Calculated properties

SrInAlTe<sub>4</sub> (space group I222, No. 23) was studied in r²SCAN, where its G equals 15 GPa and its elastic modulus (E) equals 37 GPa.

Within r²SCAN, CaAlSiH (space group P3m1, No. 156) is found to have a G of 43 GPa and an elastic modulus (E) of 103 GPa.

K<sub>3</sub>YF<sub>6</sub> (space group P2<sub>1</sub>/c, No. 14) was studied in r²SCAN, where its G equals 14 GPa and its elastic modulus (E) equals 37 GPa.

Ta2PtSe7 (space group C2/m) was studied in r2SCAN+D4, where its G equals 22 GPa and its elastic modulus (E) equals 54 GPa.

Within r²SCAN, Sc<sub>3</sub>TaN<sub>4</sub> (space group P6<sub>3</sub>/mmc, No. 194) is found to have a G of 190 GPa and an elastic modulus (E) of 455 GPa.

hexagonal ZrO was studied in r²SCAN, where its G equals 127 GPa and its elastic modulus (E) equals 316 GPa.

Within r²SCAN, Eu<sub>4</sub>Bi<sub>2</sub>O (space group I4/mmm, No. 139) is found to have a G of 29 GPa and an elastic modulus (E) of 71 GPa.

Within r²SCAN, Mg<sub>2</sub>NiIrO<sub>6</sub> (space group P2<sub>1</sub>/c, No. 14) is found to have a G of 77 GPa and an elastic modulus (E) of 199 GPa.

LaGaOS<sub>2</sub> (space group Pbcm, No. 57) was studied in r²SCAN, where its G equals 40 GPa and its elastic modulus (E) equals 103 GPa.

Within r²SCAN, TiGe<sub>2</sub>O<sub>6</sub> (space group C2/c, No. 15) is found to have a G of 54 GPa and an elastic modulus (E) of 137 GPa.

Si8Te7S (space group P-1) was studied in r2SCAN+D4, where its G equals 14 GPa and its elastic modulus (E) equals 35 GPa.

Within GGA-PBEsol, InAlO2 (space group R-3m) is found to have a G of 95 GPa and an elastic modulus (E) of 238 GPa.